DFT results

hydroxylated monoclinic HfO2(-111), with 2.3 terminal OH and 2.3 bridging OH per nm², surface Hf atom (bonded to 5 O, and to O of the adsorbate; 1.5 Å below the adsorbate-free surface's top heavy atom) beside intact adsorbed MeCHO, coverage 0.76 per nm²
functional: HSE06 ΔSCF on r2SCAN+rVV10 geometries
remark: its lab check passed, but had no case like this; its calibration, in a metal, may not carry over; a bond of the surface opens; less sure for a transition metal in a compound
core-level Hf 4f7/2 binding energy (from the vacuum level of the adsorbate-free surface, calibrated to one measured line): 21.22 eV